Computed values

crystal & symmetry & system & functional & band-gap energy from the r²SCAN meta-GGA corrected only by its own linear-response Hubbard U [eV] \\
\hline
Co2(PO4)F & I41/amd & element: Co & r²SCAN+U (U by linear response) & 5.04 \\
VOF & P41212 & element: V & r²SCAN+U (U by linear response) & 3.61 \\
Li2Fe(SO4)2 & P-3 & element: Fe & r²SCAN+U (U by linear response) & 6.24 \\
CoMnS$_2$ & R3m & element: Co & r²SCAN+U (U by linear response) & 3.01 \\
CuCrF$_6$ & R-3 & element: Cu & r²SCAN+U (U by linear response) & 1.90 \\